Simulation summary

According to PBEsol, LiHf3O6 (Cm) has a mean density of states in a window of roughly ±0.2 eV centred on EF of 0.338 states/eV per atom. At the GFN1-xTB (tight binding) level, TaSi3C4 (Amm2, orthorhombic) (under 6 GPa) shows a mean density of states in a window of roughly ±0.2 eV centred on EF of 0.510 states/eV per atom.